According to PBEsol, Ca4PbBi2O2 [Pmm2] has a computed lowest direct bandgap of 0.848 eV.
According to r2SCAN, cubic palladium silicide [Fm$\bar{3}$m] has a bulk modulus B$_0$ of 175 GPa.
At the HSE06 level, trigonal TaNbVN$_3$ (tantalum niobium vanadium nitride) [P3m1] (+0.5% biaxial strain in the (0001) plane) shows a DOS within ~0.2 eV of E$_F$ of 0.029 states/eV per atom.
At the r2SCAN level, HfVMo2N4 [P3m1] shows a mean atomic volume of 10.1 Å³/atom.
According to HISS, hexagonal intermetallic Nb$_3$Ni$_2$ [P6$_3$/mmc] (on the lattice of Nb3Pt2) has a DOS within ~0.2 eV of E$_F$ of 0.809 states/eV per atom.
According to PET-OMat-S+D3(BJ) (machine-learned potential), monoclinic silicon disulfide [C2/m] has a formation enthalpy of -0.59 eV per atom. Experiment gives SiS2 (Ibam) a formation enthalpy of -250.6 kJ/mol (298 K).
At the LDA level, BaTa4C6 [P4/mmm] shows a DOS within ~0.4 eV of E$_F$ of 0.534 states/eV per atom.
According to HSE06, CdZn2HgS4 [I-4] has an electron effective mass m* of 0.16 mₑ.